Simulation summary

Formula  System  Method  Remark  Result
the gas-phase ligand exchange GeH4 + Al(CH3)2Cl → GeH3Cl + AlH(CH3)2  -  PBE0-D3(BJ)//ωB97X-D3(BJ)  not checked against measurements; the saddle lies below the separated products  enthalpy of the singlet transition state relative to the separated reactants at 298 K 88.5 kJ/mol
amorphous In-Ga oxide (In:Ga = 1:5)  O atom (bonded to 3 Ga; 2.93 Å from the defect) at interstitial H (charge -1; as H on metal; nearest metals In at 1.7 Å, Ga at 2.3 Å, Ga at 2.7 Å, Ga at 2.9 Å and Ga at 3.0 Å)  r²SCAN  not checked against measurements; a learned potential made the glass; usually not the lowest form at this charge; includes a lasting rearrangement of the glass; without the cell's charged background, about 0.2 eV higher per unit of positive charge; with the core hole its sign may differ  initial-state O 1s binding energy relative to the average for oxygen in the defect-free film 0.37 eV; O 1s BE shift (initial state only, same atom, defective minus pristine) 0.37 eV
interstitial Cl in amorphous HfO₂ and amorphous SiO₂ layers between TiN(001) electrodes, with O in excess by 1.7 per nm²  2.3 Å from the electrode's outer plane at interface 1 (with the amorphous HfO2), 8.6×10¹³ per cm²  r²SCAN  one site in one model; the defect moves or rebonds away from this site  number of electrons donated to the metal gate by the defect, Bader partitioning -0.49; d(Cl–Ti), shortest bond of the Cl atom 2.440 Å; Bader effective charge of the Cl atom (negative = electrons gained) -0.73 e
normal-density amorphous SiO₂ prepared by bond switching with a single W interstitial  defect charge 0, ensemble average over cells  HSE06 on r2SCAN geometries  not checked against measurements; the glass is a bond-switching model; a lower path may be missing; an electronic state is unsure  effective migration barrier over 10 Å, measured from the lowest site 3.56 eV
gas-phase dissociative ionization e⁻ + Ti(OMe)3(SMe) → Ti(OMe)3 + SMe⁺ (rearranged) + 2 e⁻  -  r2SCAN-D4//ωB97X-D3(BJ)  not checked against measurements  thermochemical onset at 0 K 11.04 eV
amorphous oxide with a metal composition of In:Ga:Zn = 2:1:2  O atom (bonded to 2 Ga and 1 Zn; 1.76 Å from the defect) at an O vacancy holding two H (charge +2; as one H on metal and a hydroxyl; the missing O was bonded to 1 In, 1 Ga and 1 Zn; nearest metals Ga at 1.7 Å, In at 2.3 Å, Zn at 2.4 Å, In at 3.3 Å and Zn at 3.4 Å)  HSE06 on r2SCAN geometries  such values missed their lab check; a learned potential made the glass  NQCC C_Q for ¹⁷O 3.55 MHz
polar orthorhombic (Pca21) Hf0.5Zr0.5O2 with Sc on 12.5% of the cation sites and compensating vacancies on 3.12% of the O sites  clamped to the polar phase's (001) plane at 0% biaxial strain, in its own lowest orientation, one quasi-random Hf14Zr14Sc4O62 cell  LDA  not checked against measurements  energy referenced to the polar Pca21 film 0.0 meV per formula unit
V_O near the SiO₂/Si₀.₅Ge₀.₅(001) interface, Si₀.₅Ge₀.₅ strained to Si  0.9 Å into the Si0.5Ge0.5 from interface 1, total charge 0, reaction: Si-Si + H2O → Si-OH + H-Si  HISS  one path at one site in one model; the bonds that change differ from those named; the reactants have a lower arrangement; not checked against measurements  energy change from the isolated neutral site and gaseous H₂O to the initial state 0.08 eV